{"compound": "HfGeO4", "space_group": "P-4m2", "method": "r2SCAN meta-GGA", "conduction-band effective mass [mₑ]": 0.27}